Compound	Functional	Remark	Result
complex of W_Mo and a nearby H adatom in unsupported monolayer 2H-MoS2	HSE06	a lower bound, as the guest's own compounds aren't counted; not checked against measurements	ΔEf(q = 0) at the Mo-rich limit, with μ_W set by W(bcc) and μ_H by H2(g) 1.76 eV; ΔEf(q = 0) at the S-rich limit, with μ_W set by W(bcc) and μ_H by H2(g) -1.16 eV
vacant tungsten site in free-standing monolayer WS2 (2H polytype) with both in-plane lattice constants expanded by 2%	r2SCAN+rVV10	depends on the cell's size; not checked against measurements	formation energy for charge state q = 0, with μ_W from body-centered cubic W 6.44 eV; formation energy at q = 0 under tungsten-rich conditions 6.44 eV; formation energy at q = 0 under sulfur-rich conditions 3.93 eV